Simulation summary

1. hydroxylated (1̄11) surface of monoclinic HfO₂ with 2.3 terminal and 2.3 bridging OH groups per nm², surface O atom (bonded to Hf, and to Si of the adsorbate; accepting an H bond from O; level with the adsorbate-free surface's top heavy atom) beside the adsorbed product of the step O-H* + Si(nPr)(OMe)3 → O-Si(nPr)(OMe)2* + MeOH, areal coverage of 0.76 per square nanometer: r²SCAN+rVV10 (remark: the product may have lower forms) bond distance R(O–Hf) 2.03 angstrom, r(O_surf–Si_ads) 1.65 angstrom, length of the hydrogen bond accepted from oxygen, measured between H and the acceptor 1.97 angstrom
2. surface decomposition of SiH₃F* to SiH₂F* + H* on the Si termination of tetragonal-phase MoSi₂(112): RPBE//rev-vdW-DF2 forward barrier Ea,fwd, referenced to the adsorbed reactant 0.38 eV, ETS relative to the gas-phase reactant 0.47 eV